Calculated properties

- monoclinic Pt4Pd5Au3 (space group Cm, monoclinic): PET-OMAD-S (machine-learned potential) heat of formation -0.04 eV/atom
- monoclinic ZrTiSe6 (space group Pm, monoclinic): HSE06+D3(BJ) heat of formation -1.11 eV/atom
- rhombohedral MgInAlO4 (space group R3m, rhombohedral), uniaxial strain ε = +3% along [0001]: MS0 volume per atom 11.3 Å³ per atom
- trigonal SrLaPd2P2 (space group P-3m1, trigonal): vdW-DF3-opt2 D(E) averaged from about 0.2 eV below to about 0.2 eV above E_F 0.247 states/eV per atom
- InB2N2P (space group I-4m2): DFT (r2SCAN) lowest zone-center optical phonon frequency (negative if imaginary) 162.1 cm-1
- stannite-type Cu2CoGeSe4: DFT-PBEsol volume per atom 20.5 Å³ per atom
- Zn7S3SeTe3 (space group R3m): DFT (r2SCAN) (remark: without LO-TO splitting) highest Γ-point phonon frequency 328 cm-1
- Cu3Au-type ZrPt3: WC D(E) averaged from about 0.2 eV below to about 0.2 eV above E_F 0.163 states/eV per atom, average electron speed at the Fermi level 3.793 10⁵ m/s
- tetragonal Ag4SnSb (space group P4/mmm, tetragonal): PET-OMat-S (machine-learned potential) second-order elastic constant C11 67.86 GPa, second-order elastic constant C12 70.50 GPa, second-order elastic constant C13 58.23 GPa, second-order elastic constant C33 128.9 GPa, second-order elastic constant C44 23.27 GPa
- CaFeOTe (space group P21/m): r2SCAN+rVV10 magnetization M 0.00 Bohr magnetons per atom
- tetragonal Ni7PdSi4 (space group I-42m, tetragonal): HSE12 calculated band gap 0.00 eV
- orthorhombic BaSrMn2Sn2Sb2 (space group Amm2, orthorhombic): hybrid DFT (HSE06) magnetization M 1.12 Bohr magnetons per atom